| formula | system | theory | remark | log10 of the reactive sticking coefficient at 400 °C |
|---|---|---|---|---|
| clean W(110) | reaction [C2H3O2]* + WCl5 → Cl* + [C2H3O2]WCl4* at a full inhibitor layer of acetic acid (bound by AcOH → C2H3O2* + ½ H2; 7.4 per nm²), less one molecule per cell,, 1.48 nm² cell, gas at 10 Pa | transition-state theory on optB88-vdW//r2SCAN+rVV10 | not checked against measurements; a structure isn't fully relaxed; an upper limit; each molecule is taken to wait as the bound ion; from a constrained structure, not a true saddle; the true top may be higher; with estimated vibrations | -11.6 |